DFT results

compound, symmetry, functional, result
Cu8BaP4, I4/m, r²SCAN, Ba 5p orbital occupancy per atom 6.0; centroid of the occupied Ba 5p PDOS (E_F = 0) -13.94 eV; Cu 3d orbital occupancy per atom 9.7; centroid of the occupied Cu 3d PDOS (E_F = 0) -3.34 eV; P 3p orbital occupancy per atom 4.4; centroid of the occupied P 3p PDOS (E_F = 0) -4.05 eV
Ag2MgBa, R-3m, r²SCAN, mean atomic volume 29 Å3/atom
Na2SrWF8, Pmmm, r²SCAN+U, W magnetic moment 1.03 μB
Ta3HfCa3N8, R-3m, r²SCAN, width of the hyperbolic frequency range 0.00 eV; mean interband ε″ (800–2500 nm) 1.9
ZnFeSnO4, P4122, r²SCAN+U, Curie-Weiss temperature θ_CW -33 K
CuRh2Ni, P4mm, r²SCAN, net spin moment 0.3 μB/atom
PdCuS2, Pmna, r²SCAN, formation energy per atom -0.3 eV/atom
AgAs2O6, C2/m, r²SCAN, E_above_hull 7 meV per atom; cohesive energy 3.89 eV/atom; density 5.94 g/cm3
Pb2Rb2Te3, C2/c, r²SCAN+rVV10, occupied Te 5s band centre relative to the VBM -10.51 eV; Te 5p orbital occupancy per atom 4.7; occupied Te 5p band centre relative to the VBM -1.87 eV
Pd5Y4Ca, P4/mmm, r²SCAN, reflectivity for light of wavelength 450 nm 36 %; reflectivity for light of wavelength 550 nm 52 %; reflectivity for light of wavelength 633 nm 64 %; reflectivity for light of wavelength 650 nm 65 %
Mg3Sb, I4/mmm, r²SCAN, density of states at the Fermi energy including spin-orbit interaction 0.30 per eV per atom
GaPd7, Fm-3m, r²SCAN, formation energy per atom -0.2 eV/atom